BaPb₂Co₃Ge₃O₁₂ (#173) was studied in r2SCAN+U, where its cell volume per atom equals 15.6 Å^3/atom.

Mg₂CdO₃ (#164) was studied in r2SCAN meta-GGA, where its D_calc equals 5.51 g/cm3, its energy above the lowest-energy combination of other phases equals 56 meV atom⁻¹ and its crystal binding energy relative to isolated atoms equals 4.52 eV per atom.

Within r2SCAN, for the best-conducting or the mean polarisation, BaLaO₂ (#141) is found to have a lowest plasmon resonance energy (max-conductivity or avg. polarization) of 2.15 eV.

the TiGeO₄ (112) surface (#82) was studied in r2SCAN meta-GGA (remark: perhaps lowered by a distortion), where its surface energy per unit area equals 0.93 J/m2.

TiTaO4 (I41md) was studied in r2SCAN+U, where its shear modulus of elasticity equals 102 GPa and its E-modulus equals 266 GPa.

Within r2SCAN+rVV10, NaLi11P4 (Pm-3m) is found to have a cell volume per atom of 13.5 Å^3/atom.

Within r2SCAN meta-GGA, Al₂S₃ (#9) is found to have a ΔE_f of -1.24 eV per atom. Experiment gives Al2S3 (P61) a formation enthalpy of -172.9 kcal/mol (298 K, combustion microbomb calorimetry).

Within r2SCAN meta-GGA, HfNbO3N (P21) is found to have an optical dielectric constant calculated with r2SCAN of 6.46.

IrSbAs (#14) was studied in r2SCAN+rVV10, where its cell volume per atom equals 19.7 Å^3/atom.

Within G₀W₀@r2SCAN (with r2SCAN's spin-orbit coupling added), Ca₃As₂O₆ (#14) is found to have a smallest direct bandgap in single-shot GW (G₀W₀) with spin–orbit effects of 6.00 eV and a calculated direct QP gap minus fundamental QP gap (G_0W_0, SOC included) of 0.02 eV.

ScZrN₂ (#194) (spin-orbit: if heavy) was studied in r2SCAN meta-GGA, where its line resistivity at 8 nm linewidth and 300 K (square cross-section, r2SCAN with any spin-orbit coupling correction) equals 38.8 μΩ cm.

MgZrSb (#139) was studied in r2SCAN meta-GGA, where its cell volume per atom equals 23.5 Å^3/atom.